Simulation summary

[RPBE ΔSCF on r2SCAN+rVV10 geometries] clean C54-TiSi2(001), surface Ti atom (bonded to 8 Si, and to S of the adsorbate; level with the adsorbate-free surface's top heavy atom) beside intact adsorbed H2S, coverage 0.64 per nm² (remark: its lab check passed, but had no case like this; the thin slab distorts; the surface is metastable, as it has a lower form; at best metastable, as a reacted form is lower): core-level Ti 2p3/2 binding-energy shift (relative to the substrate's own line) = 0.46 eV
[DD-PBE0 on HSE06 geometries] tetragonal strontium titanate, Mg at the Ti position (Mg_Ti), charge -1, spin 1/2, about C1 symmetry, nucleus: O with 1 Ti at 1.82 Å, 1 Mg at 2.03 Å and 3 Sr at 2.61 to 2.83 Å, 2.94 Å from the atom with the most spin (remark: this charge is never the stable one; some of the distortion may be the host's own): isotropic ¹⁷O hyperfine coupling a = -4.17 MHz, axial ¹⁷O hyperfine coupling b (A∥ = a + 2b) = -4.74 MHz, quadrupole coupling eQVzz/h of ¹⁷O = -0.74 MHz, net spin on the atom (in its Voronoi cell) = 0.027 electrons
[r2SCAN+rVV10] clean α-Al2O3(0001), surface Al atom (bonded to 3 O, and to Cl of the adsorbate; 0.4 Å above the adsorbate-free surface's top heavy atom; one of 3 alike) beside intact adsorbed ZrCl4, coverage 0.73 per nm²: shortest bond length Al-O = 1.68 Å, longest bond length Al-O = 1.82 Å, bond length Al-Cl (to the adsorbate) = 2.25 Å
[DD-r2SCAN] alpha-quartz silica, O vacancy (V_O), net spin 1 μB at charge +1 and 0 μB at charge 0, in a metastable form at charge 0 (remark: one charge is never the lowest (negative U); such values missed their lab check): relaxation energy (charge +1, from the geometry of charge 0) = 1.61 eV, Huang Rhys factor (charge +1, from the geometry of charge 0) = 32, effective phonon energy (charge +1, along the +1/0 configuration coordinate) = 43 meV, relaxation energy (charge 0, from the geometry of charge +1) = 1.59 eV, Huang Rhys factor (charge 0, from the geometry of charge +1) = 31, effective phonon energy (charge 0, along the +1/0 configuration coordinate) = 45 meV